Calculated properties

Calculations on an Ar interstitial defect (Ar_i) in C1 N4 Si2 (Aea2) with r2SCAN yield a distance from the Ar atom to its nearest neighbour, C (charge 0) of 2.71 Å, a distance from the Ar atom to its nearest neighbour, C (charge -2) of 2.83 Å and a distance from the Ar atom to its nearest neighbour, C (charge -4) of 2.83 Å.